Within DFT-r2SCAN, CuFe2Ge (P-3m1, No. 164) is found to have an average volume per atom of 12.3 Å3/atom.
Within DFT-r2SCAN, Nd2FeIrO6 (P21/c) (remark: 4f moments left out) is found to have a magnetization M of 0.00 μ_B/atom.